When Ir(acac)3 adsorbed on Ir(211) precovered with 5.5 CH3 per nm² (1.82 nm² cell, acac: acetylacetonate) is calculated with optB88-vdW//rev-vdW-DF2 (remark: the same calculation in rev-vdW-DF2 missed its lab check on clean surfaces), the adsorption energy (negative if bound) is -1.34 eV and the change in adsorption energy from the clean surface (positive if weaker) is 1.98 eV.
We ran ωB97M-V//r²SCAN+rVV10 on Ti(NMe2)4 adsorbed on bare GaAs(110) (associative (non-dissociative) adsorption at 0.74 nm⁻²) (remark: the same calculation in r2SCAN+rVV10 missed its lab check) and found that its adsorption energy (negative if bound) is -1.64 eV.
We ran optB88-vdW//rev-vdW-DF2 on surface-bound SiF3CH3 on silicon-terminated Mo5Si3(110) (remark: the same calculation in rev-vdW-DF2 missed its lab check) and found that its adsorption energy (negative if bound) is -0.40 eV and its formation energy (against CH4(g), SiH4(g), HF(g) and H2(g)) is -4.42 eV.
We ran r²SCAN+rVV10 on Ru(EtCp)2 adsorbed on bare Ge(100), with buckled dimers (p(2×2)) (associative (non-dissociative) adsorption at 0.78 nm⁻²) (remark: this method missed its lab check; partly dissociated, with a bond stretched by over 18%) and found that its adsorption energy (negative if bound) is -1.56 eV.
We ran r²SCAN+rVV10//rev-vdW-DF2 on adsorbed N2O on Ru(0001) with preadsorbed CH3 at 5.9 per nm² (supercell area of 1.02 nm²) (remark: the same calculation in rev-vdW-DF2 missed its lab check on clean surfaces) and found that its adsorption energy (negative if bound) is -1.19 eV.
We ran r²SCAN+rVV10 on aniline adsorbed on bare amorphous HfO2 (coverage 0.84 per nm², intact) (remark: not checked against measurements; one small patch, and a learned potential made the glass) and found that its adsorption energy (negative if bound) is -2.13 eV.
We ran rev-vdW-DF2 on Mo((CH3)3CN)2(N(CH3)2)2 adsorbed on Mo(321) precovered with 3.0 N(CH3)2 per nm² (supercell area of 1.67 nm²) (remark: this method missed its lab check on clean surfaces; the program warned about an electronic state; an adsorbed state may be short-lived) and found that its adsorption energy (negative if bound) is -0.59 eV.
When CH3 on Al3Ta(110) with Al termination and an C precoverage of 9.3 per nm² (supercell area of 1.4 nm²) is calculated with r²SCAN+rVV10//rev-vdW-DF2 (remark: the same calculation in rev-vdW-DF2 missed its lab check on clean surfaces; the surface itself rearranges; the layer rearranges into a lower form than its reference; the layer has a lower arrangement that the search missed; the search may have missed a lower arrangement of the layer; may include a further rebuilding of the surface), the adsorption energy (negative if bound) is -2.62 eV.
When WCl5 adsorbed on bare wurtzite ZnO(10-10) (coverage 0.75 per nm², intact) is calculated with RPBE-D3//r²SCAN+rVV10 (remark: not checked against measurements; a bond of the surface opens), the adsorption energy (negative if bound) is -3.16 eV.
We ran r²SCAN+rVV10//rev-vdW-DF2 on Al(N(CH3)2)3 adsorbed on Al/Sc-terminated Al3Sc(111) precovered with 6.9 Cl per nm² (2.03 nm² cell) (remark: the same calculation in rev-vdW-DF2 missed its lab check on clean surfaces; the layer rearranges into a higher form than its reference, and a lower one may exist) and found that its adsorption energy (negative if bound) is -1.41 eV and its change in adsorption energy from the clean surface (positive if weaker) is 0.72 eV.
We ran RPBE//rev-vdW-DF2 on Co(CH2CHCH2)(CO)3 adsorbed on Si-terminated CoSi2(111) precovered with 6.1 I per nm² (1.49 nm² cell) (remark: the same calculation in rev-vdW-DF2 missed its lab check on clean surfaces; the search may have missed a lower arrangement of the layer) and found that its adsorption energy (negative if bound) is 0.18 eV and its change in adsorption energy from the clean surface (positive if weaker) is -0.11 eV.
When CoCp2 adsorbed on bare hexagonal La2O3(0001) (associative (non-dissociative) adsorption at 0.83 nm⁻²) is calculated with HSE06-D3//r²SCAN+rVV10 (remark: not checked against measurements), the adsorption energy (negative if bound) is -0.97 eV.
When NO on an isolated monolayer of WSe2 (associative (non-dissociative) adsorption at 0.66 nm⁻²) is calculated with ωB97M-V//r²SCAN+rVV10 (remark: not checked against measurements), the adsorption energy (negative if bound) is -0.12 eV.
When Al(EtCp)(CH3)2 adsorbed on Al/Ru-terminated RuAl(110) is calculated with RPBE//rev-vdW-DF2 (remark: the same calculation in rev-vdW-DF2 missed its lab check; an adsorbate's ring lies on the surface, and has nearly left its metal), the adsorption energy (negative if bound) is -0.68 eV and the formation energy (against Al(s), CH4(g) and H2(g)) is 8.66 eV.
When Ti(OiPr)4 adsorbed on Si0.5Ge0.5(100)-(2×1), with one Cl on each dimer atom (coverage 0.41 per nm², intact) is calculated with RPBE-D3//r²SCAN+rVV10 (remark: not checked against measurements; one random arrangement of the alloy; at best metastable, as a reacted form is lower in r2SCAN+rVV10), the adsorption energy (negative if bound) is -0.66 eV.
When CF2 on (2×2)-reconstructed InP(100) with one H per surface P dimer (associative (non-dissociative) adsorption at 0.72 nm⁻²) is calculated with RPBE-D3//r²SCAN+rVV10 (remark: not checked against measurements; at best metastable, as a reacted form is lower in r2SCAN+rVV10; a bond of the surface opens), the adsorption energy (negative if bound) is -1.26 eV.